Calculated properties

* V$_6$CN$_5$ (space group #10), -1% biaxial strain in the (001) plane: r2SCAN longest N bond length in the first coordination shell 2.100 Å, ε$_{zz}$ (z normal to the (001) plane) 0.799 %
* GaB$_5$N$_4$P$_2$ (space group #38), at 1 GPa: PBE+D3(BJ) longest N bond length in the first coordination shell 1.589 Å, relative volume variation -3.097 %
* HfNb$_3$N$_4$ (space group #25), +1.5% biaxial strain in the (010) plane: PBEsol longest N bond length in the first coordination shell 2.240 Å, ε$_{zz}$ (z normal to the (010) plane) -0.815 %
* Ti3Nb2N5 (space group Immm), -1% biaxial strain in the (001) plane: r2SCAN longest N bond length in the first coordination shell 2.226 Å, ε$_{zz}$ (z normal to the (001) plane) 0.886 %
* W$_2$VCrN$_4$ (space group #25), +2% uniaxial strain along [100]: PBE longest N bond length in the first coordination shell 2.158 Å, mean ε$_{trans}$ -0.465 %
* Mg$_2$GeSnN$_4$ (space group #7), +2% biaxial strain in the (001) plane: PBE longest N bond length in the first coordination shell 2.200 Å, ε$_{zz}$ (z normal to the (001) plane) -1.418 %
* AlB$_3$N$_4$ (space group #25), at 1 GPa: rev-vdW-DF2 longest N bond length in the first coordination shell 1.585 Å, relative volume variation -2.793 %
* Ti$_3$W$_2$VN$_6$ (space group #38), at 4 GPa: PBE longest N bond length in the first coordination shell 2.173 Å, relative volume variation -1.270 %
* Ta$_3$N$_5$ (space group #44), +3% biaxial strain in the (001) plane: r2SCAN longest N bond length in the first coordination shell 2.390 Å, ε$_{zz}$ (z normal to the (001) plane) -1.203 %
* AlBN$_2$ (space group #25): r2SCAN+rVV10 longest N bond length in the first coordination shell 1.556 Å